## Ta3TiW2C3 (P3m1, trigonal)
HSE06 results
DOS near E_F (about ±0.2 eV): 0.354 states/eV per atom

## TiTa2W3 (P4/mmm, tetragonal)
r2SCAN results
lattice parameter along the a axis: 3.215 Å
c-axis lattice parameter: 9.590 Å
D_calc: 16.10 g/cm3
mean nearest-neighbor separation: 2.775 Å